Calculated properties

With HSE06, we obtain for Tl substituting for Al in MgAlB4 in P6/mmm (1 in 4) (remark: doubtful: it includes the strain energy of another functional's geometry) a substitutional energy of 5.4 eV.

With MACE-MPA-0 (machine-learned potential), we obtain for Al substituting for Ge in TiGeN2O in Cc (1 in 6) a substitutional energy of -2.5 eV.

Calculations on Ga substituting for Ge in Hf3Ge in P1 (1 in 8) with PET-MAD-S 1.6 (machine-learned potential) yield a substitutional energy of 0.8 eV.

With PET-OMat-S (machine-learned potential), we obtain for In substituting for Ge in CaNiGe in P4/nmm (1 in 8) a substitutional energy of 0.7 eV.

Calculations on Sb replacing Ga in Ti2GaN MAX phase (1 of 8 replaced) with MS1 (remark: doubtful: it includes the strain energy of another functional's geometry) yield a substitutional energy of 0.6 eV.

Calculations on Ti substituting for Sb (site 1 of 2) in GeSb2Te4 in R3m (1 in 8) with HSE06 (remark: doubtful: it includes the strain energy of another functional's geometry) yield a substitutional energy of -1.9 eV.

With HSE06, we obtain for Ag replacing In (9-fold site) in Sr2In3 in C2/m (1 of 18 replaced) (remark: doubtful: it includes the strain energy of another functional's geometry) a substitutional energy of 0.3 eV.

Calculations on Pd replacing Ir in ZrIr2Zn in Fm-3m (1 of 16 replaced) with r2SCAN yield a substitutional energy of 0.2 eV.

With r2SCAN-L, we obtain for Mo substituting for Cr (site 2 of 4) in Ta3Cr8Ga in P3m1 (1 in 24) (remark: doubtful: it includes the strain energy of another functional's geometry) a substitutional energy of 0.3 eV.

Calculations on C replacing N (site 3 of 3) in Hf5NbN6 in P-6m2 (1 of 24 replaced) with SOGGA (remark: doubtful: it includes the strain energy of another functional's geometry) yield a substitutional energy of 1.5 eV.

Calculations on Se replacing S (site 2 of 3) in K3HWOS4 in Pmn21 (1 of 16 replaced) with r2SCAN yield a substitutional energy of 0.4 eV.

Calculations on S replacing O in scheelite-type ZrSiO4 (1 of 16 replaced) with WC (remark: doubtful: it includes the strain energy of another functional's geometry) yield a substitutional energy of 5.3 eV.

With r2SCAN, we obtain for Sb replacing Ti in Ti2C in I41/amd (1 of 16 replaced) a substitutional energy of 3.2 eV.

Calculations on Ag replacing Zn in ordered Cd0.25Hg0.5Zn0.25Te in P-42m (1 of 4 replaced) with PBEsol yield a substitutional energy of 0.9 eV.

With PBEsol, we obtain for Bi replacing Ca in CaTi2O4 in Cmcm (1 of 6 replaced) a substitutional energy of 6.4 eV.

Calculations on Pb replacing In in SrNi4In2 in I4/mcm (1 of 8 replaced) with rev-vdW-DF2 (remark: doubtful: it includes the strain energy of another functional's geometry) yield a substitutional energy of 0.7 eV.

Calculations on Bi replacing Se (site 1 of 2) in a sheet of Sb2Se3 (1 of 18 replaced) with r2SCAN (remark: doubtful: it includes the strain energy of another functional's geometry) yield a substitutional energy of 1.5 eV.

With LDA, we obtain for Ge substituting for O (next to 1 Zr) in Ruddlesden-Popper Ba2ZrO4 in I4/mmm (1 in 20) (remark: doubtful: it includes the strain energy of another functional's geometry) a substitutional energy of 8.7 eV.

With OFR2, we obtain for Br replacing S in spinel Lu2FeS4 (1 of 16 replaced) (remark: doubtful: it includes the strain energy of another functional's geometry) a substitutional energy of -0.1 eV.

With OFR2, we obtain for As replacing P (site 2 of 2) in Sc8P3S4 in C2/m (1 of 6 replaced) (remark: doubtful: it includes the strain energy of another functional's geometry) a substitutional energy of 0.4 eV.

With rVV10, we obtain for S replacing Se in GaPSe4 in P-42c (1 of 32 replaced) a substitutional energy of -0.4 eV.

With HSE06, we obtain for Nb substituting for Hf (site 1 of 2) in Hf3ZrC4 in P4/mmm (1 in 12) a substitutional energy of 0.5 eV.

Calculations on Te replacing Sb in ordered In0.75Ga0.25As0.5Sb0.5 in Pmm2 (1 of 8 replaced) with PBEsol yield a substitutional energy of -0.1 eV.

With HSE06, we obtain for In substituting for Al in TiAuAl in I4mm (1 in 9) a substitutional energy of 0.8 eV.

Calculations on Y replacing Hf (next to 2 S, 2 Se and 2 Te) in ordered HfSSe0.5Te0.5 in Pm (1 of 8 replaced) with r2SCAN+D3(BJ) yield a substitutional energy of -0.4 eV.

With r2SCAN+rVV10+SOC, we obtain for Sn replacing S (site 1 of 3) in wurtz-stannite Cu2HgSiS4 (1 of 16 replaced) (remark: doubtful: it includes the strain energy of another functional's geometry) a substitutional energy of 2.6 eV.

Calculations on Ti replacing Zr in Mg3ZrCu4 in R-3m (1 of 4 replaced) with rev-vdW-DF2 (remark: doubtful: it includes the strain energy of another functional's geometry) yield a substitutional energy of 0.4 eV.

Calculations on Y replacing Zr (next to 4 Co and 3 Ni) in Zr4CoNi3 in Pmm2 (1 of 16 replaced) with r2SCAN yield a substitutional energy of 0.7 eV.

Calculations on Mo replacing vanadium in TaV2Ge6 in C222 (1 of 8 replaced) with HSE06 yield a substitutional energy of 0.2 eV.

With r2SCAN+D3(BJ)-ATM, we obtain for Sr replacing Ba in BaPtCu in P-6m2 (1 of 8 replaced) a substitutional energy of -0.1 eV.

With HSE06, we obtain for As replacing Se in LiH2SeI in Pmma (1 of 8 replaced) (remark: doubtful: it includes the strain energy of another functional's geometry) a substitutional energy of 1.5 eV.

Calculations on vanadium replacing Si in Cu2HgSiS2Se2 in C2 (1 of 4 replaced) with r2SCAN+D3(BJ)-ATM yield a substitutional energy of -0.4 eV.